1. monoclinic Ba2TiO4(010) (P21/c, monoclinic): r2SCAN meta-GGA ionization energy 4.54 eV
2. orthorhombic KVO3(120) (Pbcm, orthorhombic): r2SCAN+rVV10 ionization energy 7.20 eV
3. hexagonal Mg3Se2S(10-10) (P63/mmc, hexagonal): r2SCAN+rVV10 ionization energy 5.97 eV
4. orthorhombic Y4Ni3ZrO14(100) (Pmna, orthorhombic), spin-restricted: r2SCAN+U ionization energy 4.09 eV
5. Cd5P2I4 (C222), (010) surface: r2SCAN+rVV10 ionization energy 5.91 eV
6. trigonal Pb3Te2Se(01-12) (P-3m1, trigonal): r2SCAN+rVV10 ionization energy 4.70 eV
7. monoclinic LiBe2BO4(010) (Pc, monoclinic): r2SCAN meta-GGA ionization energy 6.11 eV
8. orthorhombic MgTiAs2O8(100) (Cmm2, orthorhombic): r2SCAN meta-GGA ionization energy 7.53 eV
9. trigonal MgBeP2S6(0001) (P-31c, trigonal): r2SCAN+rVV10 ionization energy 6.69 eV
10. orthorhombic Al2Mo3O12(100) (Pbcn, orthorhombic): r2SCAN meta-GGA ionization energy 8.49 eV
11. monoclinic YSb3Se6(001) (P21/m, monoclinic): r2SCAN meta-GGA ionization energy 5.53 eV
12. rhombohedral YInO3(01-12) (R-3, rhombohedral): r2SCAN+rVV10 ionization energy 5.30 eV
13. tetragonal BeGaBO4(110) (I-4, tetragonal): r2SCAN meta-GGA ionization energy 7.85 eV
14. LuBi3O6 (Pc), (010) surface: r2SCAN meta-GGA ionization energy 5.21 eV
15. monoclinic DyS2(100) (P21/c, monoclinic): r2SCAN+rVV10 (remark: 4f levels left out) ionization energy 5.85 eV
16. YPSe4 (P-1), (001) surface: r2SCAN+rVV10 ionization energy 6.17 eV